Simulation summary

Au3PtCa2 (R-3m, rhombohedral), cell parameters taken from Ca2PtNi3 by DFT (r2SCAN) → out-of-plane (c-axis) ρλ product 14.96 10⁻¹⁶ Ω m²
Sc2PN (P4/mmm), at 4.5 GPa by hybrid DFT (HSE06) → computed band gap 0.00 eV